Computed values

* 1T-tantalum ditelluride (space group P-3m1, no. 164), 2D slab, N = 2 layers: r²SCAN+D3(BJ) vacuum work function 4.51 eV
* Nb2Co3Zn2 (0001) surface (space group R-3m, no. 166), thickness t = 12.6 Å: r2SCAN (remark: doubtful) vacuum work function 4.67 eV
* Ba2AuO4 (001) surface (space group I4/mmm, no. 139), thickness t = 6.4 Å: HSE12s vacuum work function 3.18 eV
* V2NiCu (110) surface (space group P4/mmm, no. 123), thickness t = 8.8 Å: r²SCAN+rVV10 vacuum work function 4.36 eV
* Ta4CN3 (11-20) surface (space group P-6m2, no. 187), thickness t = 4.4 Å: r2SCAN vacuum work function 4.25 eV
* CaCuBi, (110) film, about 9 Å thick, with Ba for the outermost Ca: PBEsol+D3(BJ) vacuum work function 2.19 eV
* zirconium monochloride (space group P-3m1, no. 164), 2D slab, N = 2 layers: mTASK vacuum work function 4.04 eV
* InBiO2 (10-10) surface (space group R-3m, no. 166), thickness t = 8.7 Å: PBEsol vacuum work function 3.78 eV